Computed values

TaN(101̄0) surface (space group No. 189), 12.0 Å film by GGA-PBE => density of states N(E) averaged over approximately EF ± 0.2 eV 0.354 states/eV per atom